Compound	Symmetry	Case	Theory	Remark	Pair interaction energy (negative = attractive) [eV]
Ge9S9AsSe8	-	2D sheet, middle pair	HSE06 hybrid DFT	doubtful: it includes the strain energy of another functional's geometry	-0.917
Ir8Al7Co	Cmmm	middle pair	r2SCAN meta-GGA	doubtful	0.255
Sr3V2AsO7	#8	middle pair	GGA-PBEsol	doubtful: the reference from which the result counts may be unsound	-0.728
Sn5PbSiO8	P-4m2	middle pair	r2SCAN+rVV10+SOC	doubtful: it includes the strain energy of another functional's geometry	0.048
Ti5MoSe8	#1	far pair	GFN1-xTB (tight binding)	doubtful: it includes the strain energy of another functional's geometry	0.077
WSi5C5N	#1	far pair	SevenNet-l3i5 (machine-learned potential)	doubtful: the cell, or its vacuum, may be too small for this result	0.214
Hf9Zr3N5F	#1	far pair	r2SCAN meta-GGA	doubtful: the reference from which the result counts may be unsound	0.013
ordered Mg2.5Zn6.5Pt10Sn	#79	close pair	GGA-PBEsol	doubtful	0.273
Nb5CuO6	#8	close pair	HSE06 hybrid DFT	doubtful: it includes the strain energy of another functional's geometry	-0.258
Rb3K3Pd3SiC5	P31m	close pair	r2SCAN meta-GGA	-	-0.745
Ti15Te10Br2	Cm	close pair	DFT-LDA	doubtful: it includes the strain energy of another functional's geometry	-0.016
Y3CuSnSeS6	#1	middle pair	r2SCAN meta-GGA	-	-0.018
Ga7SeN8	Cm	middle pair	r2SCAN meta-GGA	-	-1.309
Pb8Sn4S9BrSe2	P1	middle pair	r2SCAN+rVV10	doubtful: it includes the strain energy of another functional's geometry	0.515
Yb9Si13Ge2	R3	far pair	PET-OMat-S (machine-learned potential)	-	0.004
In2Ga5GeP2As6	#1	close pair	r2SCAN+D3(BJ)-ATM	doubtful: the reference from which the result counts may be unsound	-0.085